r²SCAN+rVV10 predicts that the reaction O-H* + CrO2Cl2 → O-CrO2Cl* + HCl (first ligand exchange) on α-cristobalite SiO2(101) with 4.9 single silanols per nm² (1.63 nm² cell) (remark: not checked against measurements) has a pre-reaction adsorption energy, negative when bound of -0.44 eV, an E(separated products) − E(separated reactants) of -0.04 eV, a reaction energy ΔE, separated reactants → adsorbed products (before desorption) of -0.25 eV and an E<sub>des</sub> of the gaseous product of 0.21 eV.